Within DFT-r2SCAN, fcc Cu symmetric tilt Σ5 (310)/[001] GB with As solute (substituting on the most open Cu site, one solute atom per 0.81 nm²) (remark: this method missed its lab check) is found to have a segregation energy from substitutional solution in bulk copper (negative when the solute is bound) of -0.30 eV.